Simulation summary

rutile SnO2 (P42/mnm), interstitial Ni, charge +2, 2 unpaired electrons, no free-carrier scattering, 1e20 defects/cm³ by HSE06 (partly with r2SCAN force constants) + T-matrix and Boltzmann transport (remark: the same calculation in r2SCAN missed its lab check on dopants that give free carriers; the defect's scattering is probably a little low; leaves out scattering by the defect's spin or reorientation) -> mean phonon-defect scattering rate (1.5 THz) 2.1 ns⁻¹, mean phonon-defect scattering rate (2 THz) 8.1 ns⁻¹, mean phonon-defect scattering rate (3 THz) 71 ns⁻¹, mean phonon-defect scattering rate (4 THz) 89 ns⁻¹, mean phonon-defect scattering rate (6 THz) 110 ns⁻¹, mean phonon-defect scattering rate (8 THz) 110 ns⁻¹
beta-Si3N4 (P63/m), interstitial Na, charge +1, no free-carrier scattering, 1e20 defects/cm³ by PBEsol (partly with r2SCAN force constants) + T-matrix and Boltzmann transport (remark: the same calculation in r2SCAN missed its lab check on dopants that give free carriers; the defect's scattering is probably a little low; this method makes the pure crystal's conductivity far too high; rough, as an atom is too loosely held to be harmonic) -> mean phonon-defect scattering rate (2 THz) 1.3 ns⁻¹, mean phonon-defect scattering rate (3 THz) 13 ns⁻¹, mean phonon-defect scattering rate (4 THz) 8.9 ns⁻¹, mean phonon-defect scattering rate (6 THz) 27 ns⁻¹, mean phonon-defect scattering rate (8 THz) 90 ns⁻¹, mean phonon-defect scattering rate (12 THz) 36 ns⁻¹
AlN, Ru-on-Al substitution, q = -2, S = 3/2, without phonon–carrier scattering, n_def = 1×10²⁰ cm⁻³ by r2SCAN + T-matrix and Boltzmann transport (remark: this method missed its lab check on dopants that give free carriers; the defect's scattering is probably a little low; leaves out scattering by the defect's spin or reorientation) -> mean phonon-defect scattering rate (2 THz) 5.5 ns⁻¹, mean phonon-defect scattering rate (3 THz) 260 ns⁻¹, mean phonon-defect scattering rate (4 THz) 66 ns⁻¹, mean phonon-defect scattering rate (6 THz) 150 ns⁻¹, mean phonon-defect scattering rate (8 THz) 170 ns⁻¹, mean phonon-defect scattering rate (12 THz) 170 ns⁻¹
InAs, Co-on-In substitution, q = -1, S = 3/2, without phonon–carrier scattering, n_def = 1×10²⁰ cm⁻³ by HSE06 (partly with r2SCAN force constants) + T-matrix and Boltzmann transport (remark: the same calculation in r2SCAN missed its lab check on dopants that give free carriers; the defect's scattering is probably a little low; leaves out scattering by the defect's spin or reorientation) -> mean phonon-defect scattering rate (0.5 THz) 0.041 ns⁻¹, mean phonon-defect scattering rate (1 THz) 0.91 ns⁻¹, mean phonon-defect scattering rate (1.5 THz) 11 ns⁻¹, mean phonon-defect scattering rate (2 THz) 50 ns⁻¹
β-Ga2O3 (C2/m), Ba on Ga's site, tetrahedral Ga site, charge -1, no free-carrier scattering, 1e20 defects/cm³ by r2SCAN + T-matrix and Boltzmann transport (remark: this method missed its lab check on dopants that give free carriers; the defect's scattering is probably a little low) -> mean phonon-defect scattering rate (1.5 THz) 73 ns⁻¹, mean phonon-defect scattering rate (2 THz) 280 ns⁻¹, mean phonon-defect scattering rate (3 THz) 120 ns⁻¹, mean phonon-defect scattering rate (4 THz) 150 ns⁻¹, mean phonon-defect scattering rate (6 THz) 120 ns⁻¹
ZnInGaO4 (R3m), Be-on-In substitution, ordered model, q = -1, Be relaxed off-site, without phonon–carrier scattering, n_def = 1×10²⁰ cm⁻³ by HSE06 (partly with r2SCAN force constants) + T-matrix and Boltzmann transport (remark: the same calculation in r2SCAN missed its lab check on dopants that give free carriers; the defect's scattering is probably a little low; the real, disordered material conducts heat much less well) -> mean phonon-defect scattering rate (1.5 THz) 2.4 ns⁻¹
ZnO, Br-on-O substitution, N_defect = 1e20 cm^-3, charge state +1, free-carrier scattering omitted by PBEsol (partly with r2SCAN force constants) + T-matrix and Boltzmann transport (remark: the same calculation in r2SCAN missed its lab check on dopants that give free carriers; the defect's scattering is probably a little low; the longest shear waves are probably too slow) -> mean phonon-defect scattering rate (0.5 THz) 0.028 ns⁻¹, mean phonon-defect scattering rate (1 THz) 0.74 ns⁻¹
baddeleyite (ZrO2), O vacancy, O_3c site, defect charge +2, N_def = 1×10²⁰ cm⁻³, scattering by carriers omitted by HSE06 (partly with r2SCAN force constants) + T-matrix and Boltzmann transport (remark: the same calculation in r2SCAN missed its lab check on dopants that give free carriers; the defect's scattering is probably a little low; the host's anharmonic force constants fit less well than usual; a lower structure may have been missed; this charge state may not be the stable one) -> mean phonon-defect scattering rate (1.5 THz) 2.9 ns⁻¹, mean phonon-defect scattering rate (2 THz) 9.4 ns⁻¹, mean phonon-defect scattering rate (3 THz) 73 ns⁻¹, mean phonon-defect scattering rate (4 THz) 140 ns⁻¹, mean phonon-defect scattering rate (6 THz) 150 ns⁻¹
AlSb, Mg interstitial, N_defect = 1e20 cm^-3, charge state +2, free-carrier scattering omitted by PBEsol (partly with r2SCAN force constants) + T-matrix and Boltzmann transport (remark: the same calculation in r2SCAN missed its lab check on dopants that give free carriers; the defect's scattering is probably a little low) -> mean phonon-defect scattering rate (0.5 THz) 0.018 ns⁻¹, mean phonon-defect scattering rate (1 THz) 0.60 ns⁻¹, mean phonon-defect scattering rate (1.5 THz) 13 ns⁻¹, mean phonon-defect scattering rate (2 THz) 56 ns⁻¹, mean phonon-defect scattering rate (3 THz) 60 ns⁻¹
wurtzite BeO (P6_3mc), P-on-Be substitution, N_defect = 1e20 cm^-3, charge state +1, free-carrier scattering omitted by r2SCAN + T-matrix and Boltzmann transport (remark: this method missed its lab check on dopants that give free carriers; the defect's scattering is probably a little low) -> mean phonon-defect scattering rate (3 THz) 410 ns⁻¹, mean phonon-defect scattering rate (4 THz) 240 ns⁻¹, mean phonon-defect scattering rate (6 THz) 110 ns⁻¹, mean phonon-defect scattering rate (8 THz) 120 ns⁻¹, mean phonon-defect scattering rate (12 THz) 160 ns⁻¹, mean phonon-defect scattering rate (16 THz) 190 ns⁻¹
GaAs, P interstitial, N_defect = 1e20 cm^-3, charge state -1, free-carrier scattering omitted by PBEsol (partly with r2SCAN force constants) + T-matrix and Boltzmann transport (remark: the same calculation in r2SCAN missed its lab check on dopants that give free carriers; the defect's scattering is probably a little low; from a small supercell, whose images affect the defect strongly) -> mean phonon-defect scattering rate (0.5 THz) 0.24 ns⁻¹, mean phonon-defect scattering rate (1 THz) 8.4 ns⁻¹, mean phonon-defect scattering rate (1.5 THz) 97 ns⁻¹, mean phonon-defect scattering rate (2 THz) 86 ns⁻¹, mean phonon-defect scattering rate (3 THz) 66 ns⁻¹, mean phonon-defect scattering rate (4 THz) 59 ns⁻¹
α-Al2O3, Co interstitial, q = +1, S = 2/2, without phonon–carrier scattering, n_def = 1×10²⁰ cm⁻³ by HSE06 (partly with r2SCAN force constants) + T-matrix and Boltzmann transport (remark: the same calculation in r2SCAN missed its lab check on dopants that give free carriers; the defect's scattering is probably a little low; leaves out scattering by the defect's spin or reorientation) -> mean phonon-defect scattering rate (2 THz) 1.1 ns⁻¹, mean phonon-defect scattering rate (3 THz) 6.6 ns⁻¹, mean phonon-defect scattering rate (4 THz) 31 ns⁻¹, mean phonon-defect scattering rate (6 THz) 200 ns⁻¹, mean phonon-defect scattering rate (8 THz) 140 ns⁻¹, mean phonon-defect scattering rate (12 THz) 150 ns⁻¹
diamond cubic Si (Fd-3m), interstitial Al, charge +2, 1 unpaired electron, no free-carrier scattering, 1e20 defects/cm³ by HSE06 (partly with r2SCAN force constants) + T-matrix and Boltzmann transport (remark: the same calculation in r2SCAN missed its lab check on dopants that give free carriers; leaves out scattering by the defect's spin or reorientation) -> mean phonon-defect scattering rate (1 THz) 0.034 ns⁻¹, mean phonon-defect scattering rate (1.5 THz) 0.21 ns⁻¹, mean phonon-defect scattering rate (2 THz) 0.91 ns⁻¹, mean phonon-defect scattering rate (3 THz) 19 ns⁻¹, mean phonon-defect scattering rate (4 THz) 78 ns⁻¹, mean phonon-defect scattering rate (6 THz) 66 ns⁻¹